Dy3SnSe2 (Immm) | r2SCAN+rVV10 | mass density 8.30 g/cm³ | energy relative to competing phases 0 meV atom⁻¹ | electronic DOS g(EF) 0.29 per eV per atom
Ag3TeSe4 (Cmmm) | r2SCAN+rVV10 | mass density 7.30 g/cm³ | energy relative to competing phases 24 meV atom⁻¹ | cohesive energy 2.91 eV per atom | electronic DOS g(EF) 0.45 per eV per atom
Nb4GaC3 (P63/mmc) | DFT-r2SCAN | mass density 7.69 g/cm³ | energy relative to competing phases -14 meV atom⁻¹ | cohesive energy 7.09 eV per atom | electronic DOS g(EF) 0.28 per eV per atom
Mg3Zr3N (Fd-3m) | r2SCAN+rVV10 | mass density 4.62 g/cm³ | energy relative to competing phases 97 meV atom⁻¹ | cohesive energy 4.55 eV per atom | electronic DOS g(EF) 0.68 per eV per atom